monoclinic Au2PdPt [P2/m], -1.5% axial strain in the [100] direction | PET-MAD-S 1.6 (machine-learned potential) | elastic strain energy 1.095 meV atom⁻¹ | uniaxial stress (+ tensile, − compressive) -1.486 GPa
cubic InY3C [Pm-3m], ε_biax = -1.2% in the (110) plane | PET-OMat-S (machine-learned potential) | elastic strain energy 4.033 meV atom⁻¹ | average in-plane stress (σ_xx + σ_yy)/2 (tensile > 0) -2.285 GPa
Cs2Cu2TiSe4 [P42/mcm], -1% biaxial strain in the (001) plane | PBEsol | elastic strain energy 1.239 meV atom⁻¹ | average in-plane stress (σ_xx + σ_yy)/2 (tensile > 0) -0.658 GPa
tetragonal NiCu3 [I4/mmm], -2% axial strain in the [100] direction | MEAM (force field) | elastic strain energy 1.288 meV atom⁻¹ | uniaxial stress (+ tensile, − compressive) -1.744 GPa
hexagonal ordered W0.75Mo0.25S2 [P-6m2], ε_biax = +2.4% in the (0001) plane | PET-OMat-S+D3(BJ) (machine-learned potential) | elastic strain energy 16.50 meV atom⁻¹ | average in-plane stress (σ_xx + σ_yy)/2 (tensile > 0) 6.087 GPa
ScInN2 [R-3m], -2% biaxial strain in the (10-10) plane | MACE-MPA-0 (machine-learned potential) | elastic strain energy 10.30 meV atom⁻¹ | average in-plane stress (σ_xx + σ_yy)/2 (tensile > 0) -7.130 GPa
hexagonal ordered Hf0.5Zr0.5Ni3 [P-6m2], +2% axial strain in the [11-20] direction | PET-OMat-S (machine-learned potential) | elastic strain energy 3.076 meV atom⁻¹ | uniaxial stress (+ tensile, − compressive) 3.633 GPa
orthorhombic PdPtSi2 [Pmn2_1], ε_biax = +0.8% in the (001) plane | PET-OMat-S (machine-learned potential) | elastic strain energy 1.474 meV atom⁻¹ | average in-plane stress (σ_xx + σ_yy)/2 (tensile > 0) 1.903 GPa
tetragonal Sr2NaSiI [P4mm], +6.75% shear, axes [100] and [001] | vdW-DF-C09 | elastic strain energy 1.168 meV atom⁻¹ | shearing stress (τ) 0.125 GPa
hexagonal SrKCO3F [P-6m2], +1.5% axial strain in the [0001] direction | r2SCAN | elastic strain energy 1.095 meV atom⁻¹ | uniaxial stress (+ tensile, − compressive) 1.422 GPa
γ-indium(II) selenide [R3m], +0.8% axial strain in the [11-20] direction | LDA (remark: doubtful: it includes the strain energy of another functional's geometry) | elastic strain energy 1.018 meV atom⁻¹
MgZn2O3 [Cm], +1% uniaxial strain along [010] | rigid-ion Morse (force field) | elastic strain energy 0.333 meV atom⁻¹ | uniaxial stress (+ tensile, − compressive) 0.908 GPa
tetragonal AlSc2YN4 [I-4m2], -0.75% axial strain in the [100] direction | PBE | elastic strain energy 0.640 meV atom⁻¹ | uniaxial stress (+ tensile, − compressive) -2.219 GPa
tetragonal MoTaN [P4/nmm], -1.6% axial strain in the [100] direction | PET-MAD-S 1.6 (machine-learned potential) | elastic strain energy 3.540 meV atom⁻¹ | uniaxial stress (+ tensile, − compressive) -5.689 GPa
marcasite-type ruthenium ditelluride, +3.6% axial strain in the [100] direction | PBE (remark: doubtful) | elastic strain energy 11.45 meV atom⁻¹
orthorhombic Nb2TaP3 [Fdd2], +3% shear, axes [010] and [001] | MACE-MPA-0 (machine-learned potential) | elastic strain energy 4.861 meV atom⁻¹ | shearing stress (τ) 3.350 GPa
Ca2NBr [R-3m], +2.25% biaxial strain in the (0001) plane | PBEsol | elastic strain energy 8.912 meV atom⁻¹ | average in-plane stress (σ_xx + σ_yy)/2 (tensile > 0) 3.103 GPa
monoclinic Ni5Pt [P2/m], +2.25% axial strain in the [010] direction | MACE-MPA-0 (machine-learned potential) | elastic strain energy 4.217 meV atom⁻¹ | uniaxial stress (+ tensile, − compressive) 4.804 GPa
hexagonal MoTiN2 [P-6], ε_biax = +4.5% in the (0001) plane | PET-OMat-S (machine-learned potential) | elastic strain energy 68.62 meV atom⁻¹ | average in-plane stress (σ_xx + σ_yy)/2 (tensile > 0) 21.61 GPa
trigonal WSiC2 [P3m1], -1.5% axial strain along [11-20] at fixed cross-section | MACE-MPA-0 (machine-learned potential) | elastic strain energy 2.858 meV atom⁻¹ | uniaxial stress (+ tensile, − compressive) -5.530 GPa
Sb2S3, sheet, +1.6% uniaxial strain along a shortest lattice vector | PET-OMAD-S (machine-learned potential) | elastic strain energy 1.085 meV atom⁻¹ | σ_2D (uniaxial, tensile positive) 0.804 N/m
rhombohedral yttrium monoaluminate [R32], ε_biax = +1% in the (0001) plane | PBEsol | elastic strain energy 2.313 meV atom⁻¹ | average in-plane stress (σ_xx + σ_yy)/2 (tensile > 0) 3.416 GPa
cubic tungsten(VI) sulfide [Pm-3m], ε_biax = -2.4% in the (111) plane | GFN1-xTB (tight binding) | elastic strain energy 11.04 meV atom⁻¹ | average in-plane stress (σ_xx + σ_yy)/2 (tensile > 0) -2.898 GPa
willemite-II Si3N4 [I-43d], +2% uniaxial strain along [111], other dimensions held | LDA | elastic strain energy 6.162 meV atom⁻¹ | uniaxial stress (+ tensile, − compressive) 10.67 GPa
monoclinic AlIn3Sc2N6 [Cm], ε_biax = -2.4% in the (001) plane | MACE-MPA-0 (machine-learned potential) | elastic strain energy 11.80 meV atom⁻¹ | average in-plane stress (σ_xx + σ_yy)/2 (tensile > 0) -7.165 GPa
ordered AlTe0.25Se0.5S0.25, 2D sheet, uniaxial strain ε_yy = +4%, y in-plane and ⊥ shortest lattice vector | PET-OMAD-S+D3(BJ) (machine-learned potential) | elastic strain energy 8.649 meV atom⁻¹ | σ_2D (uniaxial, tensile positive) 2.355 N/m
monoclinic Nb3AsP2 [C2], under biaxial strain of +1.6% in the (001) plane, other dimensions fixed | PBEsol | elastic strain energy 11.26 meV atom⁻¹ | average in-plane stress (σ_xx + σ_yy)/2 (tensile > 0) 7.084 GPa
SrPbTiSnO6 [Pmm2], -3% biaxial strain in the (001) plane | LDA (remark: doubtful) | elastic strain energy 22.88 meV atom⁻¹
Ba2LaAg5S6 [C2/m], -2.4% biaxial strain in the (001) plane | CHGNet 0.3.0 (machine-learned potential) | elastic strain energy 4.572 meV atom⁻¹ | average in-plane stress (σ_xx + σ_yy)/2 (tensile > 0) -1.276 GPa
orthorhombic AlGa3In2Sb6 [Pmm2], under biaxial strain of +2.4% in the (100) plane, other dimensions fixed | PBEsol (remark: doubtful) | elastic strain energy 11.59 meV atom⁻¹
orthorhombic ordered TiPtGe0.5Si0.5 [Pmn2_1], +1% axial strain along [010] at fixed cross-section | PBEsol | elastic strain energy 1.157 meV atom⁻¹ | uniaxial stress (+ tensile, − compressive) 2.686 GPa
monoclinic NiPt2ZrSi4 [Pm], +2.4% axial strain along [001] at fixed cross-section | PET-OMat-S (machine-learned potential) | elastic strain energy 5.196 meV atom⁻¹ | uniaxial stress (+ tensile, − compressive) 4.214 GPa